{"compound": "dissociation of Ru(hfac)(CO)* into Ru(CO)* and hfac* on Ru(0001)", "system": "hfac: hexafluoroacetylacetonate", "method": "rev-vdW-DF2", "remark": "this method missed its lab check; the saddle has no imaginary mode on a rigid slab", "forward barrier E_a,fwd, referenced to the adsorbed reactant [eV]": 0.71}
{"compound": "cyclo[CH2CH2CH2CHCHCH]* → chd* + H* on Mo(321)", "system": "chd: 1,3-cyclohexadiene", "method": "r2SCAN+rVV10//rev-vdW-DF2", "remark": "the same calculation in rev-vdW-DF2 missed its lab check", "forward barrier E_a,fwd, referenced to the adsorbed reactant [eV]": 0.41}